DFT results

Ag2CdSiSeTe3 in Cm | PET-OMat-S (machine-learned potential) (remark: without LO-TO splitting) | highest zone-center phonon 350 cm-1